4H-SiC (space group P63mc), P on C's site next to P on Si's site, on the hexagonal site of C and the quasi-cubic site of Si, net spin 1 μB at charge +1 and 0 μB at charge 0; hybrid DFT (HSE06) (remark: one charge is never the lowest (negative U); such barriers missed their lab check, and real ones can be far lower); non-radiative electron-capture barrier by Marcus theory, starting from charge state +1 0.00 eV; non-radiative hole-capture barrier by Marcus theory, starting from charge state 0 1.07 eV